* VPt3Te8 (space group P2/m): GGA-PBE (remark: doubtful: it includes the strain energy of another functional's geometry) ΔE_f -0.3 eV/atom